Simulation summary

Q: What does r2SCAN give for delafossite LaCuO2 (remark: doubtful)?
A: The harmonic average of the effective mass of holes over crystal directions is 2.037 m_e.